DFT results

According to DFT-PBEsol, NbW<sub>4</sub> (space group #12) has an average volume per atom of 16.0 Å³ per atom. According to MACE-MPA-0 (machine-learned potential), the Hf<sub>4</sub>ZrCo<sub>5</sub> (110) surface (space group #123) (4.4 Å thick film) has a γ<sub>surf</sub> of 1.51 J m⁻².